DFT results

Compound; System; Theory; Remark; Result
bare CoSi2(111) slab whose topmost trilayer is Si–Co–Si; "surface Co atom (bonded to 7 Si, and to Si of the adsorbate; 0.5 Å below the adsorbate-free surface's top heavy atom) beside intact adsorbed SiCl2, coverage 0.91 × 10¹⁴ cm⁻²"; r2SCAN ΔSCF on r2SCAN+rVV10 geometries; its lab check passed, but had no case like this; "Co 2p3/2 binding energy shift relative to the substrate peak 0.02 eV; initial-state part of BE(Co 2p3/2) − BE(substrate Co 2p3/2) 0.13 eV; relaxation contribution to the Co 2p3/2 chemical shift with respect to the substrate peak -0.11 eV"
Co(0001) (clean surface); "surface Co atom (bonded to 9 Co, and to F of the adsorbate; level with the adsorbate-free surface's top heavy atom; one of 6 alike) beside reacted ClF3 (split into Cl (on Co) and 3 × F (on Co)), coverage 1.19 × 10¹⁴ cm⁻²"; PBEsol ΔSCF on r2SCAN+rVV10 geometries; "its lab check passed, but had no case like this; other products may be lower; about the mean of a spin-split line"; Co 2p3/2 binding energy shift relative to the substrate peak -0.17 eV